Computed values

| Compound | Symmetry | System | Method | Remark | Result |
|---|---|---|---|---|---|
| 2H-WSe2 | - | Se-site P, 2H polytype, at the measured lattice, charge 0, C3v symmetry, atom: the defect's P, with 3 W as neighbours | DFT-r2SCAN | - | largest principal self-force constant with all other atoms frozen 13.5 eV/Å²; middle eigenvalue of the on-site force-constant matrix with all other atoms held fixed 13.3 eV/Å²; on-site force constant along the softest direction (all other atoms fixed) 12.9 eV/Å² |
| 4H-SiC | No. 186 | Si-site vanadium next to a C antisite on the Si site, 4H polytype, charge +1, Cs symmetry, atom: the defect's C, with 4 C as neighbours | DFT-r2SCAN | the defect has a further local mode, which wasn't calculated | largest principal self-force constant with all other atoms frozen 21.2 eV/Å²; middle eigenvalue of the on-site force-constant matrix with all other atoms held fixed 20.7 eV/Å²; on-site force constant along the softest direction (all other atoms fixed) 20.2 eV/Å² |
| AlN | - | H interstitial defect next to Al-site Ca, charge +1, C1 symmetry, atom: the defect's H, with 1 N as neighbours | DFT-r2SCAN | - | largest principal self-force constant with all other atoms frozen 38.8 eV/Å²; middle eigenvalue of the on-site force-constant matrix with all other atoms held fixed 3.84 eV/Å²; on-site force constant along the softest direction (all other atoms fixed) 3.41 eV/Å²; harmonic zero-point energy difference (H minus D) 92 meV |
| 2H-WS2 | - | S-site N next to S-site C, 2H polytype, at the measured lattice, charge -1, C3v symmetry, atom: the defect's C, with 1 N and 3 W as neighbours | DFT-r2SCAN | - | largest principal self-force constant with all other atoms frozen 24.4 eV/Å²; middle eigenvalue of the on-site force-constant matrix with all other atoms held fixed 24.1 eV/Å²; on-site force constant along the softest direction (all other atoms fixed) 14.3 eV/Å² |
| monoclinic ZrO2 | No. 14 | Zr-site Si next to O-site C, charge -2, at a 4-fold site of O, C1 symmetry, atom: the defect's C, with 1 Si, 3 Zr and 3 O as neighbours | DFT-r2SCAN | the structure may be metastable in r2SCAN | largest principal self-force constant with all other atoms frozen 26.5 eV/Å²; middle eigenvalue of the on-site force-constant matrix with all other atoms held fixed 16.3 eV/Å²; on-site force constant along the softest direction (all other atoms fixed) 13.6 eV/Å² |
| CdTe | - | H interstitial defect next to Te-site P, charge 0, C3v symmetry, atom: the defect's H, with 1 P as neighbours | DFT-r2SCAN | the structure may be metastable in r2SCAN | largest principal self-force constant with all other atoms frozen 18.8 eV/Å²; middle eigenvalue of the on-site force-constant matrix with all other atoms held fixed 0.87 eV/Å²; on-site force constant along the softest direction (all other atoms fixed) 0.87 eV/Å²; harmonic zero-point energy difference (H minus D) 58 meV |
| θ-Al2O3 | C2/m | N on O's site next to N on O's site, charge +2, at a 3-fold site of O, Ci symmetry, atom: the other of the defect's two N, with 1 N and 2 Al as neighbours | DFT-r2SCAN | - | largest principal self-force constant with all other atoms frozen 61.8 eV/Å²; middle eigenvalue of the on-site force-constant matrix with all other atoms held fixed 21.3 eV/Å²; on-site force constant along the softest direction (all other atoms fixed) 10.0 eV/Å² |
| tetragonal SrTiO3 | No. 140 | H interstitial defect next to Ti-site Al, charge 0, C1 but nearly Cs symmetry, atom: the defect's Al, with 6 O and 1 H as neighbours | DFT-r2SCAN | the perfect host has unstable modes in r2SCAN | largest principal self-force constant with all other atoms frozen 20.9 eV/Å²; middle eigenvalue of the on-site force-constant matrix with all other atoms held fixed 16.0 eV/Å²; on-site force constant along the softest direction (all other atoms fixed) 14.9 eV/Å² |
| Si | - | substitutional S next to substitutional As, charge +1, C3v symmetry, atom: the defect's S, with 3 Si as neighbours | DFT-r2SCAN | - | largest principal self-force constant with all other atoms frozen 11.6 eV/Å²; middle eigenvalue of the on-site force-constant matrix with all other atoms held fixed 11.4 eV/Å²; on-site force constant along the softest direction (all other atoms fixed) 2.77 eV/Å² |
| h-BN | No. 194 | N-site C next to B-site C, at the measured lattice, charge -1, C2v symmetry, atom: the other of the defect's two C, with 1 C and 2 B as neighbours | DFT-r2SCAN | - | largest principal self-force constant with all other atoms frozen 60.7 eV/Å²; middle eigenvalue of the on-site force-constant matrix with all other atoms held fixed 59.4 eV/Å²; on-site force constant along the softest direction (all other atoms fixed) 7.43 eV/Å² |
| CuAu-type In0.5Ga0.5As | - | In-site Si next to Ga-site Be, In and Ga in alternate (001) planes (the real alloy is mostly random), charge 0, C1 symmetry, atom: the defect's Si, with 4 As as neighbours | DFT-r2SCAN | - | largest principal self-force constant with all other atoms frozen 11.2 eV/Å²; middle eigenvalue of the on-site force-constant matrix with all other atoms held fixed 10.7 eV/Å²; on-site force constant along the softest direction (all other atoms fixed) 10.4 eV/Å² |
| GaN | - | N interstitial next to Ga-site Al, charge +2, C1 symmetry, atom: the defect's Al, with 4 N as neighbours | DFT-r2SCAN | - | largest principal self-force constant with all other atoms frozen 27.2 eV/Å²; middle eigenvalue of the on-site force-constant matrix with all other atoms held fixed 24.5 eV/Å²; on-site force constant along the softest direction (all other atoms fixed) 14.1 eV/Å² |
| ZnO | - | Zn-site Na next to O-site N, charge +2, C1 symmetry, atom: the defect's N, with 1 O, 2 Zn and 1 Na as neighbours | DFT-r2SCAN | - | largest principal self-force constant with all other atoms frozen 59.1 eV/Å²; middle eigenvalue of the on-site force-constant matrix with all other atoms held fixed 8.99 eV/Å²; on-site force constant along the softest direction (all other atoms fixed) 1.61 eV/Å² |
| Ge | - | substitutional N next to substitutional C, at the measured lattice, charge -3, C1 symmetry, atom: the defect's N, with 1 C and 1 Ge as neighbours | DFT-r2SCAN | - | largest principal self-force constant with all other atoms frozen 77.4 eV/Å²; middle eigenvalue of the on-site force-constant matrix with all other atoms held fixed 6.35 eV/Å²; on-site force constant along the softest direction (all other atoms fixed) 2.91 eV/Å² |
| 2H-MoS2 | No. 194 | S-site N next to S-site N, 2H polytype, at the measured lattice, charge 0, D3h symmetry, atom: one of the defect's two N, with 1 N and 3 Mo as neighbours | DFT-r2SCAN | the structure may be metastable in r2SCAN | largest principal self-force constant with all other atoms frozen 21.1 eV/Å²; middle eigenvalue of the on-site force-constant matrix with all other atoms held fixed 20.8 eV/Å²; on-site force constant along the softest direction (all other atoms fixed) 17.9 eV/Å² |
| hexagonal La2O3 | P-3m1 | vacancy of La next to interstitial H, charge -2, C1 but nearly Cs symmetry, atom: the defect's H, with 1 O as neighbours | DFT-r2SCAN | - | largest principal self-force constant with all other atoms frozen 48.5 eV/Å²; middle eigenvalue of the on-site force-constant matrix with all other atoms held fixed 1.36 eV/Å²; on-site force constant along the softest direction (all other atoms fixed) 0.96 eV/Å²; harmonic zero-point energy difference (H minus D) 83 meV |
| cubic Y2O3 | No. 206 | O-site N next to Y-site Ca, charge +1, C1 symmetry, atom: the defect's N, with 1 O, 1 Ca and 2 Y as neighbours | DFT-r2SCAN | - | largest principal self-force constant with all other atoms frozen 28.5 eV/Å²; middle eigenvalue of the on-site force-constant matrix with all other atoms held fixed 6.68 eV/Å²; on-site force constant along the softest direction (all other atoms fixed) 3.42 eV/Å² |
| HfO2 | No. 29 | Hf-site Y next to O-site C, charge 0, at a 4-fold site of O, C1 symmetry, atom: the defect's C, with 1 O, 3 Hf and 1 Y as neighbours | DFT-r2SCAN | - | largest principal self-force constant with all other atoms frozen 23.9 eV/Å²; middle eigenvalue of the on-site force-constant matrix with all other atoms held fixed 18.2 eV/Å²; on-site force constant along the softest direction (all other atoms fixed) 10.3 eV/Å² |
| anatase TiO2 | No. 141 | O-site N next to Ti-site Al, charge +4, C1 symmetry, atom: the defect's Al, with 5 O as neighbours | DFT-r2SCAN | the structure may be metastable in r2SCAN | largest principal self-force constant with all other atoms frozen 32.2 eV/Å²; middle eigenvalue of the on-site force-constant matrix with all other atoms held fixed 22.2 eV/Å²; on-site force constant along the softest direction (all other atoms fixed) 18.7 eV/Å² |
| α-quartz SiO2 | - | F interstitial defect next to O-site S, charge +1, C1 symmetry, atom: the defect's F, with 1 S, 7 O and 4 Si as neighbours | DFT-r2SCAN | - | largest principal self-force constant with all other atoms frozen 29.9 eV/Å²; middle eigenvalue of the on-site force-constant matrix with all other atoms held fixed 6.73 eV/Å²; on-site force constant along the softest direction (all other atoms fixed) 4.58 eV/Å² |
| ordered Hf0.5Zr0.5O2 | No. 7 | Hf-site W next to O-site N, polar orthorhombic phase, Hf and Zr in alternate (001) planes, charge +3, at a 3-fold site of O, C1 symmetry, atom: the defect's N, with 1 O, 1 W and 1 Zr as neighbours | DFT-r2SCAN | the structure may be metastable in r2SCAN | largest principal self-force constant with all other atoms frozen 38.4 eV/Å²; middle eigenvalue of the on-site force-constant matrix with all other atoms held fixed 19.2 eV/Å²; on-site force constant along the softest direction (all other atoms fixed) 7.73 eV/Å² |
| CaF2 | No. 225 | F-site O next to F-site O, charge 0, D2h symmetry, atom: the other of the defect's two O, with 1 O and 4 Ca as neighbours | DFT-r2SCAN | - | largest principal self-force constant with all other atoms frozen 19.7 eV/Å²; middle eigenvalue of the on-site force-constant matrix with all other atoms held fixed 11.3 eV/Å²; on-site force constant along the softest direction (all other atoms fixed) 3.03 eV/Å² |
| ZnTe | - | Te-site P next to Te-site Cl, charge 0, Cs symmetry, atom: the defect's P, with 4 Zn as neighbours | DFT-r2SCAN | - | largest principal self-force constant with all other atoms frozen 12.8 eV/Å²; middle eigenvalue of the on-site force-constant matrix with all other atoms held fixed 11.3 eV/Å²; on-site force constant along the softest direction (all other atoms fixed) 9.38 eV/Å² |